r2SCAN+rVV10 gives the (001) surface of MgZrRh (Pnma) (4.1 Å film) an electron work function of 2.89 eV.
r2SCAN predicts that a EuRu2As2(101) slab (I4/mmm) (film thickness 3.9 Å) has an electron work function of 4.45 eV.